- ordered SnSe0.75S0.25 (#31): r2SCAN + spin-orbit coupling spin splitting of the valence band 57 meV, energy separation of the spin-split conduction bands 77 meV
- BaSrPBr (#160): r2SCAN + spin-orbit coupling spin splitting of the valence band 0.00 meV, energy separation of the spin-split conduction bands 0.00 meV
- Cs2Cu2HgCl6 (cesium copper mercury chloride) (#12): r2SCAN + spin-orbit coupling spin splitting of the valence band 0.00 meV, linear spin-splitting coefficient for holes 0.00 eV Å, energy separation of the spin-split conduction bands 0.00 meV, coefficient α of the linear-in-k spin splitting in the conduction band 0.00 eV Å
- W(BO3)2 (C2/m): r2SCAN + spin-orbit coupling spin splitting of the valence band 0.00 meV, linear spin-splitting coefficient for holes 0.00 eV Å, energy separation of the spin-split conduction bands 0.00 meV, coefficient α of the linear-in-k spin splitting in the conduction band 0.00 eV Å
- K2PbMgO4 (potassium lead magnesium oxide) (#10): r2SCAN + spin-orbit coupling spin splitting of the valence band 0.00 meV, linear spin-splitting coefficient for holes 0.00 eV Å, energy separation of the spin-split conduction bands 0.00 meV, coefficient α of the linear-in-k spin splitting in the conduction band 0.00 eV Å
- Pd3P2S8 (palladium thiophosphate) (#164): r2SCAN + spin-orbit coupling spin splitting of the valence band 0.00 meV, linear spin-splitting coefficient for holes 0.00 eV Å, energy separation of the spin-split conduction bands 0.00 meV, coefficient α of the linear-in-k spin splitting in the conduction band 0.00 eV Å
- C6H16Br4Cu2N2 (#14): r2SCAN + spin-orbit coupling spin splitting of the valence band 0.00 meV, linear spin-splitting coefficient for holes 0.00 eV Å, energy separation of the spin-split conduction bands 0.00 meV, coefficient α of the linear-in-k spin splitting in the conduction band 0.00 eV Å
- C18H34Ge4S2 (#2): r2SCAN + spin-orbit coupling spin splitting of the valence band 0.00 meV, linear spin-splitting coefficient for holes 0.00 eV Å, energy separation of the spin-split conduction bands 0.00 meV, coefficient α of the linear-in-k spin splitting in the conduction band 0.00 eV Å